compound	symmetry	system	method	ionization energy [eV]
GaAlBAs3	No. 8	(010) surface, 3.8 Å thick film	hybrid DFT (HSE06)	5.79
La3CuO6	No. 10	(110) surface, 6.3 Å thick film	DFT (PBEsol)	5.17
KLiCu2Br4	No. 23	(001) surface, 8.3 Å thick film	hybrid DFT (HSE06)	6.44
In2S3	-	sheet	hybrid DFT (HSE06)	7.45